| Formula | System | Method | Remark | Result |
|---|---|---|---|---|
| O vacancy near the interface of a-HfO2 on ML MoS2 | interface 2, 3.0 Å into a-HfO2, site CN = 4 (Hf), εF at VBM of ML-MoS2, μ set by the O2 molecule | HSE06+D3(BJ) | one site in one model; not checked against measurements | formation energy (charge +1) 3.71 eV; formation energy (charge 0) 6.51 eV |
| substitutional Cl on the O site in amorphous Ga-Zn-O (Ga:Zn = 1:5) | O site with original O–Zn bond lengths of 1.82, 2.05, 2.12 and 2.18 Å, EF at the CBM, referenced to ½Cl2 and ½O2 | r2SCAN | a learned potential made the glass; not checked against measurements; one site in one model; includes a lasting rearrangement of the glass | formation energy (charge +1) 0.01 eV |
| O vacancy near the interface of nitrided SiO2 on 4H-SiC(11-20) | 5.3 Å into the amorphous SiO2 from interface 1, at a site bonded to 2 Si, Fermi level at the VBM of 4H-SiC, against O2 molecules | HSE06 | one site in one model; not checked against measurements | formation energy (charge +2) 6.43 eV; formation energy (charge +1) 6.56 eV; formation energy (charge 0) 5.68 eV |
| near-interface H interstitial in GeO2/Ge(110) | 7.7 Å deep on the Ge side of interface 1, 2 Ge bonds for q = +1, 1 Ge bonds for q = -1, EF = E_VBM(Ge), μ from H2 molecules | r2SCAN | one site in one model; its depth differs with its charge; not checked against measurements | formation energy (charge -1) 1.75 eV |